LC-ωPBE-D3(BJ)/SMD//B3LYP-D4 gives Si–Si bond oxidation in Si(OH)3-SiH2OH (Si cluster model) by aqueous HO2⁻ (with 3 extra water molecules treated explicitly, 1 mol L⁻¹ etchant, oxidation via a multistep mechanism) (remark: this method missed its lab check; rough, as its top isn't a saddle) an activation free energy at 25 °C (largest rise from the reactants or any earlier minimum) of 47.3 kJ mol⁻¹ and a log10(k_Eyring/s⁻¹) per bond at 25 °C with 1 mol/L etchant of 4.5.